Calculated properties

HSE06 run on rhombohedral Pd2AuSn4 (R-3m) finished: mean density of states in a window of roughly ±0.2 eV centred on E_F = 0.297 states/eV per atom
HISS run on (100)-oriented monoclinic PdGeBi surface (C2/m), d_slab = 8.8 Å finished: mean density of states in a window of roughly ±0.2 eV centred on E_F = 0.286 states/eV per atom